orthorhombic SnWO₅ (Pmn2₁, orthorhombic) by GGA-PBE (remark: doubtful) => harmonic average of the effective mass of holes over crystal directions 2.306 m₀
Sn3SiC2 (P3m1), at 3 GPa by PET-MAD-S 1.6 (machine-learned potential) => average volume per atom 18.2 A^3/atom